reaction [RuOF₃(OH)(H₂O)] + HF ⇌ [RuOF₄(H₂O)] + H₂O in aqueous solution
functional: r2SCAN-D4/SMD//B3LYP-D4 with no outer waters
remark: not checked against measurements, and ωB97M-V/SMD's mean absolute error on binding constants is 8.1 log units
decadic logarithm of Keq at 25 °C: -2.2

the aqueous equilibrium [TeO(OH)5]⁻ + H2O2 ⇌ [TeO(HO2)(OH)4]⁻ + H2O, ligand, in any protonation state: peroxide
functional: ωB97M-V/SMD//B3LYP-D4 with 12 explicit outer waters
remark: not checked against measurements, and ωB97M-V/SMD's mean absolute error on binding constants is 1.8 log units
decadic logarithm of Keq at 25 °C: -1.5
standard free energy of reaction (ΔG°_r, 25 °C): 8.3 kJ/mol

binding of neutral C₇H₅NO₄ to [Ti(OH)₄(H₂O)₂] in water yielding [TiO(C₇H₃NO₄)(H₂O)₃] and 2 H₂O, ligand, in any protonation state: dipicolinate
functional: ωB97M-V/SMD//B3LYP-D4 with 12 explicit outer waters
remark: not checked against measurements, and ωB97M-V/SMD's mean absolute error on binding constants is 1.8 log units
decadic logarithm of Keq at 25 °C: 16.7
standard free energy of reaction (ΔG°_r, 25 °C): -95.5 kJ/mol

binding of NCS⁻ to [TaO(OH)₃(H₂O)₂] in water with uptake of one H⁺ to form [Ta(NCS)(OH)₄(H₂O)] and H₂O, ligand, in any protonation state: thiocyanate
functional: DLPNO-CCSD(T)/CBS//B3LYP-D4 plus ωB97M-V/SMD solvation with no outer waters and a literature proton hydration energy
remark: not checked against measurements, and ωB97M-V/SMD's mean absolute error on binding constants is 8.1 log units
decadic logarithm of Keq at 25 °C: 3.6

formation of [Si(C₂O₄)₂(OH)₂]²⁻ and 2 H₂O from [Si(C₂O₄)(OH)₄]²⁻ and C₂H₂O₄ in aqueous solution, ligand, in any protonation state: oxalate
functional: r2SCAN-D4/SMD//B3LYP-D4 with 12 explicit outer waters
remark: not checked against measurements, and ωB97M-V/SMD's mean absolute error on binding constants is 1.8 log units
decadic logarithm of Keq at 25 °C: 10.3

reaction [Si(OH)₄] + C₆H₆O ⇌ [Si(C₆H₅O)(OH)₃] + H₂O in aqueous solution, ligand, in any protonation state: phenolate
functional: PBE0-D3(BJ)/SMD//B3LYP-D4 with 12 explicit outer waters
remark: not checked against measurements, and ωB97M-V/SMD's mean absolute error on binding constants is 1.8 log units
decadic logarithm of Keq at 25 °C: -2.4

the aqueous equilibrium [MoO3(C2H3O2)(OH)]²⁻ + C2H4O2 ⇌ [MoO3(C2H3O2)2(H2O)]²⁻, ligand, in any protonation state: acetate
functional: LC-ωPBE-D3(BJ)/SMD//B3LYP-D4 with no outer waters
remark: not checked against measurements, and ωB97M-V/SMD's mean absolute error on binding constants is 8.1 log units
decadic logarithm of Keq at 25 °C: 0.8

reaction [MoOF(OH)₂(H₂O)₂] + HF ⇌ [MoOF₂(OH)(H₂O)₂] + H₂O in aqueous solution
functional: PBE0-D3(BJ)/SMD//B3LYP-D4 with 12 explicit outer waters
remark: not checked against measurements, and ωB97M-V/SMD's mean absolute error on binding constants is 1.8 log units
decadic logarithm of Keq at 25 °C: 2.4

reaction [NbO(OH)₃(H₂O)₂] + H₄SiO₄ ⇌ [NbO(H₃SiO₄)(OH)₂(H₂O)₂] + H₂O in aqueous solution, ligand, in any protonation state: silicate
functional: ωB97M-V/SMD//B3LYP-D4 with 12 explicit outer waters plus a DLPNO-CCSD(T) correction found without them
remark: not checked against measurements, and ωB97M-V/SMD's mean absolute error on binding constants is 1.8 log units
decadic logarithm of Keq at 25 °C: 2.9

formation of [Ge(HPO₄)(OH)₄]²⁻ and 2 H₂O from [Ge(OH)₆]²⁻ and H₃PO₄ in aqueous solution, ligand, in any protonation state: phosphate
functional: LC-ωPBE-D3(BJ)/SMD//B3LYP-D4 with no outer waters
remark: not checked against measurements, and ωB97M-V/SMD's mean absolute error on binding constants is 8.1 log units
decadic logarithm of Keq at 25 °C: 25.0

reaction [Ti(OH)₄(H₂O)₂] + CH₄N₂O ⇌ [TiO(CH₄N₂O)(OH)₂(H₂O)₂] + H₂O in aqueous solution, ligand, in any protonation state: urea
functional: ωB97M-V/SMD//B3LYP-D4 with 12 explicit outer waters
remark: not checked against measurements, and ωB97M-V/SMD's mean absolute error on binding constants is 1.8 log units
decadic logarithm of Keq at 25 °C: 3.5
standard free energy of reaction (ΔG°_r, 25 °C): -20.2 kJ/mol

the aqueous equilibrium [Sb(HO2)(OH)5]⁻ + H2O2 ⇌ [Sb(HO2)2(OH)4]⁻ + H2O, ligand, in any protonation state: peroxide
functional: PBE0-D3(BJ)/SMD//B3LYP-D4 with 12 explicit outer waters
remark: not checked against measurements, and ωB97M-V/SMD's mean absolute error on binding constants is 1.8 log units
decadic logarithm of Keq at 25 °C: 1.1

aqueous ligand substitution [Ge(OH)₄] + H⁺ + Cl⁻ → [GeCl(OH)₃] + H₂O
functional: ωB97M-V/SMD//B3LYP-D4 with no outer waters and a literature proton hydration energy
remark: not checked against measurements, and ωB97M-V/SMD's mean absolute error on binding constants is 8.1 log units
decadic logarithm of Keq at 25 °C: 2.9
standard free energy of reaction (ΔG°_r, 25 °C): -16.6 kJ/mol

[Sb(OH)₄]⁻(aq) + Cl⁻(aq) + H⁺(aq) ⇌ [SbCl(OH)₃]⁻(aq) + H₂O
functional: PBE0-D3(BJ)/SMD//B3LYP-D4 with no outer waters and a literature proton hydration energy
remark: not checked against measurements, and ωB97M-V/SMD's mean absolute error on binding constants is 8.1 log units
decadic logarithm of Keq at 25 °C: 20.2

reaction [MoO₄]²⁻ + C₃H₆O₃ ⇌ [MoO₃(C₃H₄O₃)]²⁻ + H₂O in aqueous solution, ligand, in any protonation state: L-lactate
functional: ωB97M-V/SMD//B3LYP-D4 with no outer waters
remark: not checked against measurements, and ωB97M-V/SMD's mean absolute error on binding constants is 8.1 log units
decadic logarithm of Keq at 25 °C: 6.1
standard free energy of reaction (ΔG°_r, 25 °C): -34.6 kJ/mol

the aqueous equilibrium [MoO3(C2H3O2)(H2O)]⁻ + C2H4O2 ⇌ [MoO3(C2H3O2)(C2H4O2)]⁻ + H2O, ligand, in any protonation state: acetate
functional: ωB97M-V/SMD//B3LYP-D4 with 12 explicit outer waters
remark: not checked against measurements, and ωB97M-V/SMD's mean absolute error on binding constants is 1.8 log units
decadic logarithm of Keq at 25 °C: -0.5
standard free energy of reaction (ΔG°_r, 25 °C): 2.7 kJ/mol

reaction [Ta(C₆H₄O₂)(OH)₃(H₂O)] + C₆H₆O₂ ⇌ [Ta(C₆H₄O₂)₂(OH)(H₂O)₂] + H₂O in aqueous solution, ligand, in any protonation state: catecholate
functional: PBE0-D3(BJ)/SMD//B3LYP-D4 with 12 explicit outer waters
remark: not checked against measurements, and ωB97M-V/SMD's mean absolute error on binding constants is 1.8 log units
decadic logarithm of Keq at 25 °C: 2.4

binding of neutral C₆H₆O₂ to [Ti(OH)₄(H₂O)₂] in water yielding [Ti(C₆H₄O₂)(OH)₂(H₂O)₂] and 2 H₂O, ligand, in any protonation state: catecholate
functional: r2SCAN-D4/SMD//B3LYP-D4 with no outer waters
remark: not checked against measurements, and ωB97M-V/SMD's mean absolute error on binding constants is 8.1 log units
decadic logarithm of Keq at 25 °C: 7.7

the aqueous equilibrium [GeCl3(OH)] + Cl⁻ + H⁺ ⇌ [GeCl4] + H2O
functional: DLPNO-CCSD(T)/CBS//B3LYP-D4 plus ωB97M-V/SMD solvation with no outer waters and a literature proton hydration energy
remark: not checked against measurements, and ωB97M-V/SMD's mean absolute error on binding constants is 8.1 log units
decadic logarithm of Keq at 25 °C: 3.1

reaction [Zr(OH)₄(H₂O)₂] + H₄SiO₄ ⇌ [Zr(H₃SiO₄)(OH)₃(H₂O)₂] + H₂O in aqueous solution, ligand, in any protonation state: silicate
functional: PBE0-D3(BJ)/SMD//B3LYP-D4 with 12 explicit outer waters
remark: not checked against measurements, and ωB97M-V/SMD's mean absolute error on binding constants is 1.8 log units
decadic logarithm of Keq at 25 °C: 5.0

reaction [TiOF₂(OH)₂]²⁻ + HF ⇌ [TiOF₃(OH)]²⁻ + H₂O in aqueous solution
functional: ωB97M-V/SMD//B3LYP-D4 with no outer waters
remark: not checked against measurements, and ωB97M-V/SMD's mean absolute error on binding constants is 8.1 log units
decadic logarithm of Keq at 25 °C: 12.2
standard free energy of reaction (ΔG°_r, 25 °C): -69.4 kJ/mol

the aqueous equilibrium [SiO(OH)3]⁻ + C2H6O2 ⇌ [SiO(C2H5O2)(OH)2]⁻ + H2O, ligand, in any protonation state: ethylene glycol
functional: r2SCAN-D4/SMD//B3LYP-D4 with no outer waters
remark: not checked against measurements, and ωB97M-V/SMD's mean absolute error on binding constants is 8.1 log units
decadic logarithm of Keq at 25 °C: 0.7

reaction [GeF₃(OH)(H₂O)₂] + HF ⇌ [GeF₄(H₂O)₂] + H₂O in aqueous solution
functional: DLPNO-CCSD(T)/CBS//B3LYP-D4 plus ωB97M-V/SMD solvation with no outer waters
remark: not checked against measurements, and ωB97M-V/SMD's mean absolute error on binding constants is 8.1 log units
decadic logarithm of Keq at 25 °C: 5.7

binding of HCO₃⁻ to [Ti(OH)₄(H₂O)₂] in water with uptake of one H⁺ to form [Ti(HCO₃)(OH)₃(H₂O)₂] and H₂O, ligand, in any protonation state: carbonate
functional: r2SCAN-D4/SMD//B3LYP-D4 with no outer waters and a literature proton hydration energy
remark: not checked against measurements, and ωB97M-V/SMD's mean absolute error on binding constants is 8.1 log units
decadic logarithm of Keq at 25 °C: 9.5